compound  symmetry  system  method  remark  result
C4 Hf1 Si2 W1  #156  -  PET-OMAD-S (machine-learned potential)  doubtful: the cell is unstable against strain in DFT  elastic constant C11 331.8 GPa; elastic constant C12 107.7 GPa; elastic constant C13 130.5 GPa; elastic constant C33 382.0 GPa; elastic constant C44 -59.57 GPa
Fe1 Ga1  #221  lattice parameters set to FeAl values  PBEsol+SOC  -  net magnetic moment 0.34 μB/atom
Cd1 Sc2 Se4  #111  lattice parameters set to CdGa₂Se₄ values  r2SCAN+D3(BJ)  -  mean electronic relative permittivity 6.355; long-wavelength refractive index (mean over directions) 2.521; birefringence (extraordinary less ordinary index) 0.007
Sc3VO4Cl4  Fmm2  -  r2SCAN+D3(BJ)  -  mean distance from V to its 4 nearest neighbours 2.052 Å
WPdPt  Cmcm  -  PET-OMat-S (machine-learned potential)  -  bulk modulus 252 GPa
Al1 Ga2 N5 Sc2  #160  -  HSE06 hybrid DFT  -  theoretical band gap 1.87 eV
Mg1 S6 Sr5  #12  -  r2SCAN meta-GGA  -  volume 26.0 Å³/atom
RuCo2NiSi8  P4/mmm  +1% biaxial strain in the (001) plane  GGA-PBEsol  -  phonon-limited resistivity at 300 K 39.6 μΩ cm
Au1 Li1 Si2 Sr1  #119  -  r2SCAN meta-GGA  -  phonon-limited resistivity at 300 K 17.3 μΩ cm
Pd1 Rh1 Ti4  #123  -  GGA-PBEsol  -  formation energy -0.55 eV/atom
V2NbFe  Fm-3m  -  SevenNet-0 (machine-learned potential)  -  lowest optical phonon at the zone centre (negative if imaginary) 107.8 cm⁻¹
Au1 C2 K1  #131  under biaxial strain of +2.4% in the (001) plane, other dimensions fixed  GGA-PBEsol  -  theoretical band gap 2.07 eV
Hg4 Mg1 S1 Te4  #119  -  r2SCAN meta-GGA  -  formation energy -0.35 eV/atom
Heusler Co2MnTi  Fm-3m  -  r2SCAN meta-GGA  doubtful  formation energy -0.41 eV/atom
As3 Ga3 In1 Sb1  #156  -  PBE0  -  theoretical band gap 0.79 eV
Cu6Zn2N  Fm-3m  -  r2SCAN meta-GGA  -  electron-phonon coupling constant λ 0.780; electrons' mean free path at 300 K 2.913 nm